First-principles data

## hfac formation from Hhfac* with H left on the surface (Hhfac* → hfac* + H*) on Ir(100), Hhfac: hexafluoroacetylacetone (enol), hfac: hexafluoroacetylacetonate
harmonic transition-state theory on r2SCAN+rVV10//rev-vdW-DF2 results
remark: the same calculation in rev-vdW-DF2 missed its lab check on barriers
log10 of the rate constant of the forward reaction in s⁻¹ at 200 °C: 5.6
log10 of the rate constant of the forward reaction in s⁻¹ at 300 °C: 7.0
log10 of the rate constant of the forward reaction in s⁻¹ at 400 °C: 8.0
300 °C reverse rate constant per site at unit coverages, log10(k/s⁻¹): 3.8
base-10 logarithm of the reactive sticking coefficient at 300 °C: 0.0

## surface reaction AlHI_ads → AlH_ads + I_ads on IrAl(110), Al/Ir termination
harmonic transition-state theory on r2SCAN+rVV10//rev-vdW-DF2 results
remark: the same calculation in rev-vdW-DF2 missed its lab check on barriers; a bond is so stretched that an adsorbate may be little more than its pieces
log10 of the rate constant of the forward reaction in s⁻¹ at 200 °C: 4.1
log10 of the rate constant of the forward reaction in s⁻¹ at 300 °C: 5.5
log10 of the rate constant of the forward reaction in s⁻¹ at 400 °C: 6.5

## the reaction Rh(acac)(CO)2* → Rh(CO)2* + acac* on Rh(111) precovered with 3.8 CO per nm², 1.57 nm² cell, acac: acetylacetonate
harmonic transition-state theory on RPBE//rev-vdW-DF2 results
remark: may be too fast, as any rise to the separated fragments isn't counted
log10 of the rate constant of the forward reaction in s⁻¹ at 200 °C: 1.1
log10 of the rate constant of the forward reaction in s⁻¹ at 300 °C: 3.1
log10 of the rate constant of the forward reaction in s⁻¹ at 400 °C: 4.6
common logarithm of the reaction probability per surface collision from the gas phase at 300 °C, layer blocking not included: -11.5

## reaction Ru(cod)(CO)3* → Ru(cyclo[CCH2CH2CHCHCH2CH2CH])(CO)3* + H* on Ru(0001) precovered with 1.3 cod per nm², 1.59 nm² cell, cod: 1,5-cyclooctadiene
harmonic transition-state theory on RPBE//rev-vdW-DF2 results
remark: an adsorbed state may be short-lived; only an estimate, as no saddle converged; may be too fast, as any rise to the separated fragments isn't counted
log10 of the rate constant of the forward reaction in s⁻¹ at 200 °C: 5.3
log10 of the rate constant of the forward reaction in s⁻¹ at 300 °C: 6.6
log10 of the rate constant of the forward reaction in s⁻¹ at 400 °C: 7.6